{"compound": "BiSbSeTe2", "space_group": "P2/m, No. 10", "system": "2D sheet, 3-layer-thick film", "method": "r2SCAN+D3(BJ)", "ionization energy [eV]": 5.02}
{"compound": "AlGa2Li3O6", "space_group": "C2/m, No. 12", "system": "(010) facet, 13.0-Å-thick slab", "method": "GGA-PBEsol", "ionization energy [eV]": 5.79}
{"compound": "LaYO3", "space_group": "R32", "system": "(10-10) surface, 6.9 Å film", "method": "GGA-PBEsol", "ionization energy [eV]": 4.43}
{"compound": "SnGeSiN4", "space_group": "P2_1/m, No. 11", "system": "(010) facet, 7.8-Å-thick slab", "method": "GGA-PBE", "ionization energy [eV]": 5.68}